Task: estimate the PBE result for In_Sn (next to 2 Pb and 2 Sn) in Sn2PbSi (Pmm2) (with 12.5% indium).
Answer: density of states within about 0.4 eV of the Fermi level 0.249 states/eV per atom

Task: estimate the PBE result for Bi2P2Te3 (C2/m).
Answer: density of states within about 0.4 eV of the Fermi level 0.326 states/eV per atom

Q: What does r²SCAN give for Ta_Mo in TiMoSi (Ima2) (with 25% tantalum)?
A: The density of states within about 0.4 eV of the Fermi level is 0.665 states/eV per atom.

Experimentally, Fe0.5Co0.5 (alloy) has an ordered moment of 2.9 μB (for Fe, neutron diffraction).
Task: estimate the r²SCAN result for CoFe (C2/m).
Answer: density of states within about 0.4 eV of the Fermi level 0.503 states/eV per atom, spin polarisation near the Fermi level -45.55 % and largest spin moment on one atom 2.964 μB